Calculated properties

At the HSE06 hybrid DFT level, a (101) slab of TaMn5Al4 (space group P4/mmm, No. 123) (11.7 Å thin film) shows a total magnetic moment per atom of 1.59 μB per atom. According to r2SCAN meta-GGA, a 2D slab of MoSn4S10 (space group C2/m, No. 12) (1-layer slab) has a total magnetic moment per atom of 0.13 μB per atom.